Within optB88-vdW//r2SCAN+rVV10, the reaction [C5H8O2]H* + RuO4 → [C5H8O2]ORuO2(OH)* at a full inhibitor layer of pivalic acid (bound by tBuCOOH + OH* → C5H9O2* + H2O; 2.8 per nm²) on amorphous SiO2 with 4.1 OH/nm² (1.45 nm² cell) (remark: not checked against measurements; one patch of a glass that a learned potential made; the slab has a lower form) is found to have a transition-state energy (relative to the separated reactants) of 0.87 eV, an activation barrier (from the adsorbed state) of 1.55 eV and a reaction energy (from the separated reactants to the adsorbed products) of -1.01 eV.